First-principles data

compound, symmetry, case, theory, remark, frequency of the lowest Γ-point optical mode (negative values denote imaginary frequencies) [1/cm]
Sn3Ge6C, R3m, -, PET-OMAD-S (machine-learned potential), -, 30.50
TaV3Pd4, Pmm2, -, PET-OMat-S (machine-learned potential), -, 70.23
C16H22Br6F2As2Sn, P-1, -, HSE06+D3(BJ), -, 23.02
ordered InP0.875As0.125, Fmm2, -, GFN1-xTB (tight binding), -, 45.41
CaHfPb2O6, P4mm, -, PBEsol, -, -80.32
FePd3Au, Cmcm, -, EAM (force field), -, 69.96
Pb3ZnSe4, P-43m, -, GFN1-xTB (tight binding), -, -40.69
Hf4N3, C2/m, -, HSE06, -, 120.0
Mn4Co8Sn3Si, R-3m, -, PET-OMat-S (machine-learned potential), -, 67.27
CoAgCuAl, Pmmm, -, MACE-MPA-0 (machine-learned potential), -, 96.15
C5H10CdN4O4S2, P212121, -, rVV10, -, 36.50
C10H18Br2N4S2Sn, P-1, at 1.5 GPa, rVV10, "doubtful: the cells may differ in a second way, such as a distortion that only some of them made, so their differences needn't come from the stated change", -58.28